Computed values

BP (F-43m) with 6.25% of the P atoms replaced by O (2.7×10²¹ cm⁻³) (periodic dopant array, charge state q = 0, cell fixed to the undoped r2SCAN lattice, local symmetry 3m, no SOC) was studied in TASK on r2SCAN geometries (remark: not checked against measurements; the valence band edge is ill-defined), where its calculated mean in-gap impurity-band position ⟨E$_{IB}$⟩ − E$_{VBM}$ (majority spin) equals 0.48 eV, its calculated lowest energy of the dopant-induced majority-spin band in the gap, referenced to the top of the valence band equals 0.31 eV, its calculated E$_{top}$ − E$_{VBM}$ of the majority-spin in-gap impurity band equals 0.59 eV, its occupancy of the majority-spin in-gap impurity band equals 100 %, its O character of the majority-spin in-gap impurity band equals 7 % and its weight of the majority-spin in-gap impurity band on the neighbors of O equals 43 %.
2H-MoSe$_2$ (space group P63/mmc) with I replacing 2.08% of the Se atoms (6.7×10²⁰ cm⁻³) (bulk layered compound, periodic impurities in the neutral charge state, lattice vectors from r2SCAN+rVV10 before doping, SOC off) was studied in TASK on r2SCAN+rVV10 geometries (remark: not checked against measurements; its carriers are neither clearly free nor bound), where its calculated mean in-gap impurity-band position ⟨E$_{IB}$⟩ − E$_{VBM}$ (majority spin) equals 1.18 eV, its calculated lowest energy of the dopant-induced majority-spin band in the gap, referenced to the top of the valence band equals 0.97 eV, its calculated E$_{top}$ − E$_{VBM}$ of the majority-spin in-gap impurity band equals 1.29 eV, its occupancy of the majority-spin in-gap impurity band equals 45 %, its I character of the majority-spin in-gap impurity band equals 8 % and its weight of the majority-spin in-gap impurity band on the neighbors of I equals 54 %.
Within LAK on r2SCAN geometries, Ge-doped InAlP$_2$ (P-4m2, 6.25% of In sites substituted, 6.8×10²⁰ cm⁻³) (neutral dopants arranged periodically in an ordered alloy, fixed undoped r2SCAN cell, without spin-orbit interaction) (remark: not checked against measurements) is found to have a calculated mean in-gap impurity-band position ⟨E$_{IB}$⟩ − E$_{VBM}$ (majority spin) of 1.83 eV, a calculated lowest energy of the dopant-induced majority-spin band in the gap, referenced to the top of the valence band of 1.70 eV, a calculated E$_{top}$ − E$_{VBM}$ of the majority-spin in-gap impurity band of 1.90 eV, an occupancy of the majority-spin in-gap impurity band of 100 %, a Ge character of the majority-spin in-gap impurity band of 28 % and a weight of the majority-spin in-gap impurity band on the neighbors of Ge of 44 %.
Within r2SCAN, AlSb (F-43m) with 6.25% of the Al atoms replaced by C (1.1×10²¹ cm⁻³) (non-SOC calculation, ordered array of charge-neutral dopants, undoped r2SCAN+rVV10 cell parameters) (remark: not checked against measurements) is found to have a calculated mean in-gap impurity-band position ⟨E$_{IB}$⟩ − E$_{VBM}$ (majority spin) of 0.65 eV, a calculated lowest energy of the dopant-induced majority-spin band in the gap, referenced to the top of the valence band of 0.23 eV, a calculated E$_{top}$ − E$_{VBM}$ of the majority-spin in-gap impurity band of 0.77 eV, an occupancy of the majority-spin in-gap impurity band of 72 %, a C character of the majority-spin in-gap impurity band of 16 % and a weight of the majority-spin in-gap impurity band on the neighbors of C of 49 %.
Tl-substituted 4H-SiC (P63mc, 2.78% of Si atoms replaced, dopant density 1.3×10²¹ cm⁻³) (neutral impurity under periodic boundary conditions, hexagonal-layer site surrounded by 4 C, site-symmetry group 3m, cell held at the undoped r2SCAN lattice, without spin-orbit coupling) was studied in TASK on r2SCAN geometries (remark: not checked against measurements; another form is close in energy, and other methods may prefer it; its carriers are neither clearly free nor bound; the valence band edge is ill-defined), where its calculated mean in-gap impurity-band position ⟨E$_{IB}$⟩ − E$_{VBM}$ (majority spin) equals 0.05 eV, its calculated lowest energy of the dopant-induced majority-spin band in the gap, referenced to the top of the valence band equals -0.15 eV, its calculated E$_{top}$ − E$_{VBM}$ of the majority-spin in-gap impurity band equals 0.24 eV, its occupancy of the majority-spin in-gap impurity band equals 98 %, its Tl character of the majority-spin in-gap impurity band equals 13 % and its weight of the majority-spin in-gap impurity band on the neighbors of Tl equals 32 %.
Within LAK on r2SCAN geometries, crystalline InGaZnO$_4$ (R3m) at a substitutional Re doping level of 1.4×10²¹/cm³ (Ga-site fraction 11.1%) (host crystal with unmixed Ga and Zn layers at its undoped r2SCAN lattice constants, regularly spaced neutral dopants on sites with mirror symmetry only, without spin-orbit effects) (remark: not checked against measurements; another form is close in energy, and other methods may prefer it) is found to have a calculated mean in-gap impurity-band position ⟨E$_{IB}$⟩ − E$_{VBM}$ (majority spin) of 1.31 eV, a calculated lowest energy of the dopant-induced majority-spin band in the gap, referenced to the top of the valence band of 1.07 eV, a calculated E$_{top}$ − E$_{VBM}$ of the majority-spin in-gap impurity band of 1.49 eV, an occupancy of the majority-spin in-gap impurity band of 100 %, a Re character of the majority-spin in-gap impurity band of 64 % and a weight of the majority-spin in-gap impurity band on the neighbors of Re of 22 %.
cubic ZnS (F-43m) with Ga at 6.25% of the Zn positions and a dopant density of 1.6 × 10²¹ /cm³ (periodic neutral impurities, r2SCAN lattice of the undoped host, spin-orbit coupling neglected) was studied in HSE06 on r2SCAN geometries (remark: not checked against measurements), where its calculated mean in-gap impurity-band position ⟨E$_{IB}$⟩ − E$_{VBM}$ (majority spin) equals 2.87 eV, its calculated lowest energy of the dopant-induced majority-spin band in the gap, referenced to the top of the valence band equals 2.51 eV, its calculated E$_{top}$ − E$_{VBM}$ of the majority-spin in-gap impurity band equals 2.90 eV, its occupancy of the majority-spin in-gap impurity band equals 100 %, its Ga character of the majority-spin in-gap impurity band equals 40 % and its weight of the majority-spin in-gap impurity band on the neighbors of Ga equals 46 %.
ZnSe (F-43m) with 6.25% of the Se atoms replaced by Sb (1.4×10²¹ cm⁻³) (periodic neutral impurities, r2SCAN lattice of the undoped host, spin-orbit coupling neglected) was studied in HSE06 on r2SCAN geometries (remark: not checked against measurements; its carriers are neither clearly free nor bound; the valence band edge is ill-defined), where its calculated mean in-gap impurity-band position ⟨E$_{IB}$⟩ − E$_{VBM}$ (majority spin) equals 0.12 eV, its calculated lowest energy of the dopant-induced majority-spin band in the gap, referenced to the top of the valence band equals -0.16 eV, its calculated E$_{top}$ − E$_{VBM}$ of the majority-spin in-gap impurity band equals 0.42 eV, its occupancy of the majority-spin in-gap impurity band equals 100 %, its Sb character of the majority-spin in-gap impurity band equals 37 % and its weight of the majority-spin in-gap impurity band on the neighbors of Sb equals 15 %.